| formula | space group | case | functional | result |
|---|---|---|---|---|
| B1 NSc | - | - | TPSS | density of states within about 0.2 eV of the Fermi level 0.018 states/eV per atom |
| Ag2AlLi | P4/mmm | (001) plane strained biaxially by +1.5% | BLYP | density of states within about 0.2 eV of the Fermi level 0.291 states/eV per atom; mean Fermi velocity 11.07 10⁵ m/s; mean in-plane stress, positive in tension 1.273 GPa |
| Co6TaW | P-6m2 | NM calculation | MS2 | density of states within about 0.2 eV of the Fermi level 0.834 states/eV per atom; energy relative to the ferromagnetic start 38.10 meV per Co atom |
| ErGa2 | P6/mmm | - | DFT (LDA) | density of states within about 0.2 eV of the Fermi level 4.571 states/eV per atom; mean Fermi velocity 0.668 10⁵ m/s; spin polarisation near the Fermi level -89.46 %; largest spin moment on one atom 2.415 μB |